1. Co₃IrSi₂ [Pmc2₁], neutral Si vacancy defect (Vac(Si)) (10-fold site), supercell of 24 atoms: DFT-PBEsol density of states within about 0.4 eV of the Fermi energy 1.018 states/eV per atom, spin polarisation of the electronic states near the Fermi level -16.80 %, total magnetization of the cell 6.614 μ_B, max. atomic spin moment ms 0.929 μ_B
2. LiBa5Nb4O15 [R-3m], neutral Nb vacancy (6-fold site), 25-atom cell: r2SCAN+rVV10 density of states within about 0.4 eV of the Fermi energy 0.940 states/eV per atom
3. AuV₁₂Si₃ [Pmmm]: DFT-HSE06 density of states within about 0.4 eV of the Fermi energy 0.799 states/eV per atom
4. SnAlPt₅ [P4/mmm], neutral antisite Pt on the Sn sublattice (Pt(Sn)), supercell of 28 atoms: AM05 density of states within about 0.4 eV of the Fermi energy 0.676 states/eV per atom
5. La2ScIr4Ga3 [C222], Sr substituting for La, 1 in 6: DFT-PBEsol density of states within about 0.4 eV of the Fermi energy 0.550 states/eV per atom
6. GaAu₂La₂ [P4/mbm], substitutional Lu impurity at the La site (Lu(La)), substitution level 1/12: DFT-PBEsol density of states within about 0.4 eV of the Fermi energy 0.691 states/eV per atom
7. Ru₅Y₆Mg [C2/m], substitutional Fe impurity at the Ru site (Fe(Ru)) (site 3 of 3), substitution level 1/10: DFT-HSE06 density of states within about 0.4 eV of the Fermi energy 0.422 states/eV per atom, spin polarisation of the electronic states near the Fermi level -1.96 %, total magnetization of the cell 3.021 μ_B, max. atomic spin moment ms 3.344 μ_B
8. Al₅GaAg [P4/mmm], neutral Ga vacancy defect (Vac(Ga)), supercell of 28 atoms: rMS-RPBEl density of states within about 0.4 eV of the Fermi energy 0.436 states/eV per atom